DFT results

Task: estimate the HSE06 on r2SCAN geometries result for an O atom (bonded to 3 In and 1 Ga; 3.16 Å from the defect) at interstitial H (charge -1; as a hydroxyl; nearest metals In at 2.5 Å, Zn at 2.6 Å, In at 2.8 Å, Zn at 2.8 Å and Zn at 2.8 Å) in low-density a-InGaZnO4 (ρ = 4.75 g/cm³) (remark: such values missed their lab check; a learned potential made the glass; metals trap two of the electrons, and in HSE06 such forms are almost never as stable as charge +1; includes a lasting rearrangement of the glass).
Answer: oxygen-17 quadrupolar coupling C_Q 3.53 MHz